a collision-limit estimate on CCSD(T)//PBE0-D3(BJ) predicts that the gas-phase reaction BH2(OMe) → BH2 + OMe (remark: not checked against measurements) has a log10(k∞,max/s⁻¹) at 200 °C of -46.3, a log10(k∞,max/s⁻¹) at 300 °C of -34.9 and a log10(k∞,max/s⁻¹) at 400 °C of -27.0.
HSE06 on r2SCAN geometries gives an O atom (bonded to 2 In and 1 Zn; to 2 In and 2 Zn without the defect; 3.76 Å from the defect) at interstitial H (charge -1; as a hydroxyl; nearest metals Zn at 2.4 Å, Zn at 2.4 Å, Ga at 2.7 Å, In at 3.0 Å and Zn at 3.4 Å) in low-density a-InGaZnO₄ (ρ = 5.24 g/cm³) (remark: such values missed their lab check; a learned potential made the glass; metals trap two of the electrons, and in HSE06 such forms are almost never as stable as charge +1; includes a lasting rearrangement of the glass) an oxygen-17 quadrupolar coupling C_Q of 5.58 MHz.